- c-silicon, Te substitutional adjacent to an Au substitutional, M_tot = 2 μ_B at q = +1, M_tot = 1 μ_B at q = 0: r²SCAN (remark: the spin is unsure; such values missed their lab check) lattice relaxation energy in charge state +1, starting from the relaxed structure of charge state 0 0.14 eV, Huang–Rhys factor on the q = +1 potential energy surface, starting from the q = 0 structure 9.3, effective phonon energy at charge +1, +1/0 configuration coordinate 15 meV, lattice relaxation energy in charge state 0, starting from the relaxed structure of charge state +1 0.11 eV, Huang–Rhys factor on the q = 0 potential energy surface, starting from the q = +1 structure 7.8, effective phonon energy at charge 0, +1/0 configuration coordinate 14 meV
- aqueous [SnF3(OH)(H2O)2], octahedral, singlet: ωB97M-V/SMD//B3LYP-D4 with no outer waters IAO-derived charge on the tin atom 2.11 e, mean IAO ligand charge ⟨q(F)⟩ -0.67 e, q_IAO(OH ligand) -0.54 e, average IAO charge per water ligand 0.21 e, highest IAO charge on any H atom 0.453 e